Calculations on Ti2TaNbRu4 (space group P4/mmm) with PBEsol yield a N(E) within ~0.2 eV of E_F of 0.723 states/eV per atom.

With r2SCAN, we obtain for Hf4Mo2BN (space group P-3m1) a N(E) within ~0.2 eV of E_F of 0.897 states/eV per atom.

Calculations on Ge5Si3C2 (space group R3m) (-1.5% biaxial strain parallel to (0001)) with PBEsol yield a N(E) within ~0.2 eV of E_F of 0.152 states/eV per atom and a mean in-plane stress (negative in compression) of -2.557 GPa.

With r2SCAN, we obtain for Ba2TiReO6 (space group Fm-3m) a N(E) within ~0.2 eV of E_F of 0.291 states/eV per atom, a spin polarization near E_F of 34.33 % and a largest atomic spin magnetic moment of 1.704 μ_B.

With WC, we obtain for CaCu5 (space group P6/mmm) a N(E) within ~0.2 eV of E_F of 0.424 states/eV per atom.

Calculations on GeSb2S4 (space group R-3m) (-1% biaxial strain in the (0001) plane) with r²SCAN+rVV10 yield a N(E) within ~0.2 eV of E_F of 0.332 states/eV per atom, a ΔE vs. the undeformed cell of 2.098 meV/atom and a mean in-plane stress (negative in compression) of -1.581 GPa.

Calculations on a sheet of TaSnSe4 (+3% uniaxial strain along a shortest lattice vector, other dimensions held) with PBEsol yield a N(E) within ~0.2 eV of E_F of 0.447 states/eV per atom, a ΔE vs. the undeformed cell of 6.186 meV/atom and an in-plane uniaxial stress (+ tensile, − compressive) of 1.447 N/m.

With LAK, we obtain for VWO4 (space group Cmmm) (pressurized to 5 GPa) a N(E) within ~0.2 eV of E_F of 0.209 states/eV per atom, a spin polarization near E_F of 72.34 % and a largest atomic spin magnetic moment of 1.663 μ_B.

Calculations on NiFe (space group R-3m) (-0.5% uniaxial strain along [0001]) with PBE yield a N(E) within ~0.2 eV of E_F of 0.838 states/eV per atom, a Fermi-surface average of v_F of 3.720 10⁵ m/s, a spin polarization near E_F of -59.64 % and a largest atomic spin magnetic moment of 2.562 μ_B. In the lab, unstrained Fe0.5Ni0.5 (alloy, Fm-3m) shows an ordered moment of 2.6 μB (for Fe, neutron diffraction and magnetometry).

With SCAN, we obtain for W4GaAlC2 (space group P-6m2) (+1% [0001] uniaxial strain, lateral dimensions fixed) a N(E) within ~0.2 eV of E_F of 0.537 states/eV per atom.

Calculations on TiTa2W2Cr (space group C2/m) with PBE+SOC yield a N(E) within ~0.2 eV of E_F of 0.479 states/eV per atom.

With PBEsol, we obtain for a sheet of Nb2CS2 (+3% uniaxial strain along a shortest lattice vector, other dimensions held) a N(E) within ~0.2 eV of E_F of 0.302 states/eV per atom, a ΔE vs. the undeformed cell of 10.48 meV/atom and an in-plane uniaxial stress (+ tensile, − compressive) of 6.255 N/m.

Calculations on Ni2NBr (space group P3m1) with r2SCAN yield a N(E) within ~0.2 eV of E_F of 0.894 states/eV per atom.

Calculations on Ni3Cu3Sn2 (space group Pmm2) (+1% biaxial strain parallel to (001)) with PBEsol yield a N(E) within ~0.2 eV of E_F of 0.548 states/eV per atom, a ΔE vs. the undeformed cell of 1.663 meV/atom and a mean in-plane stress (negative in compression) of 2.013 GPa.

Calculations on a nanosheet of tantalum(IV) oxide with revPBE yield a N(E) within ~0.2 eV of E_F of 0.890 states/eV per atom.

Calculations on AlB2-type yttrium diboride (+1.5% [1-100] uniaxial strain, lateral dimensions fixed) with LDA yield a N(E) within ~0.2 eV of E_F of 0.322 states/eV per atom, a Fermi-surface average of v_F of 6.078 10⁵ m/s, a ΔE vs. the undeformed cell of 2.889 meV/atom and a longitudinal stress in uniaxial tension (+) or compression (−) of 5.410 GPa.

With PBEsol, we obtain for GeSi4C4Sn (space group Imm2) (+3% biaxial strain in (001), no Poisson relaxation) (remark: doubtful: the k-mesh, or the interpolation on it, may be too coarse) a N(E) within ~0.2 eV of E_F of 0.142 states/eV per atom.

Calculations on Nb6CoCu (space group Pm-3) (+0.8% strain applied along the [001] axis) with revTPSS yield a N(E) within ~0.2 eV of E_F of 0.964 states/eV per atom.

With PBEsol, we obtain for TaWMoP3 (space group P3m1) (remark: doubtful: the k-mesh, or the interpolation on it, may be too coarse) a N(E) within ~0.2 eV of E_F of 0.437 states/eV per atom.

Calculations on YPt2InSb (space group P4/nmm) with PBEsol yield a N(E) within ~0.2 eV of E_F of 0.611 states/eV per atom.

With PBEsol, we obtain for A15 triniobium aluminide (space group Pm-3n) a N(E) within ~0.2 eV of E_F of 1.526 states/eV per atom.

With LDA, we obtain for ZrMoN2 (space group P4/mmm) a N(E) within ~0.2 eV of E_F of 0.613 states/eV per atom and a Fermi-surface average of v_F of 5.187 10⁵ m/s.

With r2SCAN, we obtain for Bi2MnAlO6 (space group P4/mmm) (pressurized to 8 GPa) a N(E) within ~0.2 eV of E_F of 0.108 states/eV per atom, a spin polarization near E_F of 37.54 % and a largest atomic spin magnetic moment of 3.112 μ_B.

With PBEsol, we obtain for Hf2CN (space group R-3m) (+1% biaxial strain parallel to (11-20)) a N(E) within ~0.2 eV of E_F of 0.225 states/eV per atom, a Fermi-surface average of v_F of 8.988 10⁵ m/s, a ΔE vs. the undeformed cell of 4.133 meV/atom and a mean in-plane stress (negative in compression) of 5.693 GPa.

Calculations on NbTaC2 (space group R-3m) (in the unit cell of HfTaC2) with r2SCAN yield a N(E) within ~0.2 eV of E_F of 0.344 states/eV per atom and a Fermi-surface average of v_F of 7.330 10⁵ m/s.

Calculations on Ti4VCN4 (space group R3m) with SCAN yield a N(E) within ~0.2 eV of E_F of 0.442 states/eV per atom.

With PBEsol, we obtain for HfMoN (space group I-4m2) a N(E) within ~0.2 eV of E_F of 0.485 states/eV per atom.

With PBE, we obtain for V2TaMoC4 (space group C2/m) a N(E) within ~0.2 eV of E_F of 0.456 states/eV per atom.

Calculations on Al (space group Fm-3m) with PBEsol yield a N(E) within ~0.2 eV of E_F of 0.404 states/eV per atom and a Fermi-surface average of v_F of 14.16 10⁵ m/s.

Calculations on B2 ScAl (-1.5% biaxial strain parallel to (001)) with optB88-vdW yield a N(E) within ~0.2 eV of E_F of 0.428 states/eV per atom, a Fermi-surface average of v_F of 4.292 10⁵ m/s, a ΔE vs. the undeformed cell of 1.125 meV/atom and a mean in-plane stress (negative in compression) of -0.608 GPa.

With r2SCAN, we obtain for WTaIrPt (space group Pmm2) (pressurized to 12 GPa) a N(E) within ~0.2 eV of E_F of 0.611 states/eV per atom and a Fermi-surface average of v_F of 4.551 10⁵ m/s.

Calculations on SnGe (space group F-43m) with revPBE (remark: doubtful) yield a N(E) within ~0.2 eV of E_F of 0.052 states/eV per atom.